Task: estimate the DFT (PBEsol) result for a neutral vacancy on the Si sublattice (site 1 of 3) in ordered Ge1.5Si1.5N4 (Pm) (periodic cell with 28 atoms).
Answer: total spin magnetic moment of the cell 4 Bohr magnetons

Task: estimate the PBE+D3(BJ) result for Si substituting for In (next to 1 In and 3 Se) in In3GaTe2Se2 (P3m1) (1 in 12) (remark: doubtful).
Answer: total spin magnetic moment of the cell 0.333 Bohr magnetons and largest local magnetic moment (spin contribution) 0.022 Bohr magnetons

Q: What does DFT (PBE) give for a neutral vacancy on the Zn sublattice in Zn2SiO4 (I-42d) (periodic cell with 28 atoms)?
A: The total spin magnetic moment of the cell is 2 Bohr magnetons and the largest local magnetic moment (spin contribution) is 0.193 Bohr magnetons.

Task: estimate the DFT (PBE) result for a neutral Hf vacancy (site 2 of 2) in Hf3ZrO8 (I-42m) (24-atom cell) (remark: doubtful).
Answer: total spin magnetic moment of the cell 4.001 Bohr magnetons

Task: estimate the DFT (PBE) result for C substituting for N (next to 4 Al) in ordered In0.5Al0.5N (P3m1) (doped with 6.25% carbon) (remark: doubtful).
Answer: total spin magnetic moment of the cell 1 Bohr magnetons

Task: estimate the HSEsol result for neutral Sb on the Se site (next to 1 Bi and 5 Sb) in a sheet of BiSb3Se2Te4 (periodic cell with 20 atoms) (remark: doubtful).
Answer: total spin magnetic moment of the cell 0.500 Bohr magnetons and largest local magnetic moment (spin contribution) 0.077 Bohr magnetons

Q: What does DFT (PBE) give for Mn substituting for Li in Li2ZnOSe (P4/mmm) (1 out of 16) (remark: doubtful: the moment doesn't fit the electron count, so bands are partly filled on this k-mesh)?
A: The total spin magnetic moment of the cell is 4.975 Bohr magnetons and the largest local magnetic moment (spin contribution) is 3.753 Bohr magnetons.

Task: estimate the revTPSS result for Ge substituting for N (site 2 of 4) in alpha-Si3N4 (P31c) (1 in 16) (remark: doubtful: the moment doesn't fit the electron count, so bands are partly filled on this k-mesh).
Answer: total spin magnetic moment of the cell 0.500 Bohr magnetons and largest local magnetic moment (spin contribution) 0.157 Bohr magnetons

Task: estimate the DFT-LDA result for I substituting for S (site 3 of 4) in ordered Hf0.5Zr0.5S2 (P-3m1) (1 out of 24) (remark: doubtful).
Answer: total spin magnetic moment of the cell 0.000 Bohr magnetons and largest local magnetic moment (spin contribution) 0.000 Bohr magnetons

Q: What does PBE+D4 give for P substituting for S in a sheet of In6TeSe3S2 (1 in 6)?
A: The total spin magnetic moment of the cell is 1 Bohr magnetons and the largest local magnetic moment (spin contribution) is 0.494 Bohr magnetons.

Q: What does DFT (PBEsol) give for a neutral vacancy on the In sublattice (next to 1 As and 3 Sb) in ordered InP0.4As0.2Sb0.4 (Cm) (periodic cell with 30 atoms) (remark: doubtful: the moment doesn't fit the electron count, so bands are partly filled on this k-mesh)?
A: The total spin magnetic moment of the cell is 0.536 Bohr magnetons and the largest local magnetic moment (spin contribution) is 0.060 Bohr magnetons.

Q: What does DFT (PBEsol) give for a neutral vacancy on the P sublattice (next to 2 Al and 2 In) in ordered Al0.75In0.25P0.5Sb0.5 (P1) (periodic cell with 32 atoms) (remark: doubtful)?
A: The total spin magnetic moment of the cell is 0.262 Bohr magnetons and the largest local magnetic moment (spin contribution) is 0.040 Bohr magnetons.

Q: What does PBEsol+U give for N substituting for O (site 2 of 2) in monoclinic Li2MnO3 (1 out of 18)?
A: The total spin magnetic moment of the cell is 1 Bohr magnetons and the largest local magnetic moment (spin contribution) is 2.840 Bohr magnetons.

Q: What does PBE+D3(BJ) give for Nb substituting for W (site 2 of 2) in ordered W0.5Mo0.5S0.25Se1.75 (P3m1) (1 out of 6) (remark: doubtful)?
A: The total spin magnetic moment of the cell is 0.500 Bohr magnetons and the largest local magnetic moment (spin contribution) is 0.093 Bohr magnetons.

Task: estimate the DFT (PBEsol) result for N substituting for O in α-quartz SiO2 (doped with 5.56% nitrogen).
Answer: total spin magnetic moment of the cell 1 Bohr magnetons and largest local magnetic moment (spin contribution) 0.512 Bohr magnetons

Q: What does HSE03 give for neutral F at an interstitial site in ordered Mg0.5Cd0.25Zn0.25O (P4/mmm) (periodic cell with 32 atoms) (remark: doubtful)?
A: The total spin magnetic moment of the cell is 1 Bohr magnetons.

Q: What does DFT-LDA give for Br substituting for S (site 3 of 3) in ZrS3 (P21/m) (+2% biaxial strain in the (001) plane, 1/24 doping) (remark: doubtful)?
A: The total spin magnetic moment of the cell is 0.333 Bohr magnetons and the largest local magnetic moment (spin contribution) is 0.173 Bohr magnetons.

Q: What does r2SCAN meta-GGA give for neutral S on the Cu site in CuCrS2 (R3m) (periodic cell with 28 atoms)?
A: The total spin magnetic moment of the cell is 20 Bohr magnetons and the largest local magnetic moment (spin contribution) is 2.785 Bohr magnetons.

Task: estimate the DFT (PBE) result for Fe substituting for Ga (site 2 of 2) in InGa2N3 (P3m1) (1 out of 8).
Answer: total spin magnetic moment of the cell 5 Bohr magnetons and largest local magnetic moment (spin contribution) 3.626 Bohr magnetons

Task: estimate the DFT-LDA result for Ga substituting for Si (site 2 of 3) in wollastonite (CaSiO3) (P-1) (1 out of 6).
Answer: total spin magnetic moment of the cell 1 Bohr magnetons and largest local magnetic moment (spin contribution) 0.182 Bohr magnetons

Q: What does DFT (PBEsol) give for a neutral vacancy on the Na sublattice in ordered Na3OBr0.5Cl0.5 (Fm-3m) (periodic cell with 40 atoms)?
A: The total spin magnetic moment of the cell is 0.999 Bohr magnetons and the largest local magnetic moment (spin contribution) is 0.255 Bohr magnetons.

Task: estimate the DFT-LDA result for neutral Se on the Ga site in ordered In0.5Ga0.5Se (P-6m2) (periodic cell with 32 atoms).
Answer: total spin magnetic moment of the cell 1 Bohr magnetons and largest local magnetic moment (spin contribution) 0.416 Bohr magnetons

Task: estimate the r2SCAN meta-GGA result for a neutral vacancy on the Se sublattice in a sheet of HfSe2 (periodic cell with 36 atoms) (remark: doubtful).
Answer: total spin magnetic moment of the cell 0.500 Bohr magnetons and largest local magnetic moment (spin contribution) 0.026 Bohr magnetons

Task: estimate the DFT (PBEsol) result for Sb substituting for Zr in ordered Hf0.5Zr0.5O2 (C2/m) (doped with 16.7% antimony).
Answer: total spin magnetic moment of the cell 1 Bohr magnetons and largest local magnetic moment (spin contribution) 0.480 Bohr magnetons